Simulation summary

USnSe3 [P2_1/m]
functional: r²SCAN+rVV10 shifted to the HSE06 gap
theoretical onset above band gap: 0.13 eV
onset of direct absorption at 10 per μm: 1.55 eV
direct absorption at 589 nm: 15 per μm
efficiency of an ideal solar cell 0.5 μm thick by direct absorption: 28.1 %